DFT results

With HSE06, we obtain for the (010) facet of monoclinic ScGaN2 (C2/m, monoclinic) (7.7 Å thick film) (remark: doubtful: the cell's symmetry or starting geometry may have kept it from a lower structure) an ionisation energy of 4.56 eV. With r²SCAN+rVV10, we obtain for the (11-20) facet of wurtsalt ZnZrN2 (9.8 Å thick film) an ionisation energy of 4.52 eV. With TASK, we obtain for the (100) facet of tetragonal AlBN2 (P-4m2, tetragonal) (4.2 Å thick film) an ionisation energy of 5.41 eV. Calculations on the (110) facet of monoclinic La2Si2O7 (C2/m, monoclinic) (5.7 Å thick film) with PBEsol yield an ionisation energy of 5.39 eV. Calculations on the (001) surface of sanguite (KCuCl3) (P21/c) (8.6 Å film) with r²SCAN (remark: not the ground state; doubtful) yield an ionisation energy of 6.52 eV. Calculations on the (100) surface of Sn2HgS3 (I4/mmm) (8.1 Å film) with r²SCAN+SOC yield an ionisation energy of 5.07 eV. With HSE03, we obtain for the (110) facet of monoclinic Y2NiF8 (C2/m, monoclinic) (5.5 Å thick film) an ionisation energy of 7.72 eV. Calculations on the (11-20) facet of rhombohedral InSnBr3 (R3c, rhombohedral) (8.0 Å thick film) with HISS yield an ionisation energy of 6.32 eV. Calculations on the (11-20) facet of trigonal B4P3As (P3m1, trigonal) (8.1 Å thick film) with HSE06 yield an ionisation energy of 6.03 eV. With r²SCAN, we obtain for a selenium-for-sulfur substitution (Se_S) (3-fold site) in a sheet of Sc2S3 (substituted fraction x = 1/21) an ionisation energy of 7.33 eV. With sX-LDA, we obtain for the (010) surface of BeHgZnTe3 (Imm2) (6.4 Å film) an ionisation energy of 5.48 eV. Calculations on the (100) facet of orthorhombic In3Al2PAs4 (Imm2, orthorhombic) (4.1 Å thick film) with N12-SX yield an ionisation energy of 5.56 eV.